Simulation summary

Compound	Symmetry	Theory	Result
monoclinic RaSn2O2(OH)2	P2_1/m	r2SCAN+rVV10	Vzz at the Ra nucleus -22.3 ×10²¹ V/m²; η of the EFG at Ra 0.61
orthorhombic CaCr2O(PO4)2	Pnma	r2SCAN+U	n(Cr 3d) per atom summed over filled states 4.0; centre of gravity of the occupied Cr 3d states with respect to the top of the valence band -2.79 eV; n(P 3p) per atom summed over filled states 1.0; centre of gravity of the occupied P 3p states with respect to the top of the valence band -6.78 eV; n(O 2p) per atom summed over filled states 5.1; centre of gravity of the occupied O 2p states with respect to the top of the valence band -4.40 eV
monoclinic La6SiBi2Te3	C2/m	r2SCAN+rVV10	enthalpy of formation -1.53 eV per atom
rhombohedral RbPaTe2	R-3m	r2SCAN+rVV10	absolute value of the spin moment μS at the Pa site (SOC included) 1.39 μ_B
RaSrGdBiO6	C2/c	r2SCAN	absolute value of the spin moment μS at the Gd site (SOC included) 6.79 μ_B
monoclinic C12H15ClFN	P2_1	HSE06	calculated energy gap 5.12 eV
monoclinic Sc4SbAs2Se	P2/m	r2SCAN	Re(ε) at 633 nm 8.3; dielectric loss factor ε″ at 633 nm wavelength 10
orthorhombic La2AuGe3	Fmmm	r2SCAN	mean La Bader volume 23.2 Å³; mean Au Bader volume 26.7 Å³; mean Ge Bader volume 23.1 Å³
triclinic Ce3(BO3)S3	P-1	r2SCAN	conduction-band effective mass 1.10 m_0
trigonal Hf2Ni6Al	P-3m1	r2SCAN	unscreened intraband plasma energy 3.53 eV; lowest unscreened intraband plasma energy over electric-field directions 3.26 eV; lowest bulk plasmon energy 15.15 eV; plasmonic FOM (−Re ε/Im ε) at 633 nm 0.19; total solar absorptance of an opaque surface 38 %; luminous transmittance T_lum for a 10 nm thin film 19 %
Pd8GaSb2	Immm	r2SCAN	mean Pd Bader volume 16.7 Å³; mean Ga Bader volume 12.2 Å³; mean Sb Bader volume 17.1 Å³
orthorhombic KCdF3	-	r2SCAN	n(K 3p) per atom summed over filled states 6.0; centre of gravity of the occupied K 3p states with respect to the top of the valence band -10.43 eV; n(Cd 4d) per atom summed over filled states 9.9; centre of gravity of the occupied Cd 4d states with respect to the top of the valence band -5.10 eV; n(F 2p) per atom summed over filled states 5.8; centre of gravity of the occupied F 2p states with respect to the top of the valence band -1.87 eV
K3Ti8O17	Cm	r2SCAN+U	n(K 3p) per atom summed over filled states 6.0; centre of gravity of the occupied K 3p states with respect to the top of the valence band -14.17 eV; n(Ti 3d) per atom summed over filled states 2.0; centre of gravity of the occupied Ti 3d states with respect to the top of the valence band -5.56 eV; n(O 2p) per atom summed over filled states 4.9; centre of gravity of the occupied O 2p states with respect to the top of the valence band -4.97 eV
monoclinic Li3Pa2TiSe6	C2/m	r2SCAN	mean atomic volume 22.2 Å^3/atom
monoclinic Ba2TiSe4	P2_1/m	r2SCAN+rVV10	conduction-band effective mass along b 1.1 m_0; effective mass mn* for electrons 9° away from the c axis 1.7 m_0; me* (9° from a*) 10 m_0
rhombohedral SrNiRh2Ga4	R-3m	r2SCAN	hyperbolic window width 0.00 eV; ⟨ε2^inter⟩ (800–2500 nm) 30
orthorhombic CaAg2Zn	Cmcm	r2SCAN	mean Ca Bader volume 15.0 Å³; mean Ag Bader volume 25.7 Å³; mean Zn Bader volume 19.4 Å³
triclinic Se2S	P1	r2SCAN+SOC	energy separation of the spin-split valence bands 99 meV; spin splitting ΔCB 33 meV
monoclinic K2Cr4O13	Pc	r2SCAN	minimum Cr–O interatomic distance 1.57 Å; minimum K–O interatomic distance 2.75 Å
tetragonal La3MoN5	I4/mcm	r2SCAN	shear modulus μ 66.4 GPa; Young's modulus of elasticity 170 GPa; Poisson's ratio 0.28; ρ_calc 6.85 g/cm3; incompressibility K 127 GPa; elastic anisotropy index Aᵁ 0.15
orthorhombic Y3Pd4Sn4	Immm	r2SCAN	N(EF) 0.62 per eV per atom
cubic Sc12Fe6Zn	Im-3	r2SCAN	site-resolved magnetic moment (Sc) -0.17 μ_B; site-resolved magnetic moment (Fe) 2.11 μ_B
monoclinic K2Ni2Mo3O12	P2_1/c	r2SCAN+U	conduction-band effective mass 7.60 m_0
rhombohedral NiGa2O4	R3m	r2SCAN+U	conduction-band effective mass 0.28 m_0